First-principles data

When chlorine incorporated in place of oxygen in the amorphous Ga2O3 network (at an O site originally bonded to Ga at 1.79 Å, Ga at 1.86 Å, Ga at 1.98 Å) is calculated with HSE06 (relaxed in HSE06) (remark: a learned potential made the glass; not checked against measurements; one site in one model), the O vacancy filling energy relative to ½Cl2 (q = 0 empty, q = +1 filled, E_F at the CBM, negative if exothermic) is 0.06 eV.
We ran HSE06 on a defect pair of the H interstitial and substitutional S on the O site in monoclinic hafnium oxide (P21/c, monoclinic) (in its lowest form at each charge) (remark: not checked against measurements) and found that its relaxation volume in charge state +3 with the Fermi level at the valence band maximum is 9.8 Å3, its defect relaxation volume in charge state +3 at E_F = E_CBM is 10.0 Å3, its strain derivative of the defect formation energy, dE_f/dε, for biaxial tension in the (001) plane, q = +3, E_F at the VBM is -196 meV/% and its dE_f/dε (uniaxial stress ∥ [100], tensile ε > 0, q = +3, E_F = E_VBM) is -1 meV/%.